According to HSE06, Tl4Cu2Fe4O9 [P-1] has an Eg^HSE06 of 2.91 eV.

At the r2SCAN level, K2HgCoF6 [C2/m] shows a theoretical minimum direct band gap of 0.74 eV.

According to PBEsol, ScVGe [P4/nmm] has an E_f of -0.66 eV atom⁻¹.

At the PBE level, Cs3SnCl [P63/mmc] shows a volume per atom of 54.5 Å3/atom.

According to PBE, KLuHf2O6 [P-3m1] has a volume per atom of 13.2 Å3/atom.

According to r²SCAN linear response, Mn5Fe2S8 [Amm2] (transition: Curie) has a Curie-Weiss temperature from linear response of -1463 K.

According to r2SCAN, MgCoGe2 [Cmcm] has a total magnetic moment per atom of 0.00 Bohr magnetons per atom.

At the r2SCAN level, SiP2H2 [Fdd2] shows a volume per atom of 16.3 Å3/atom.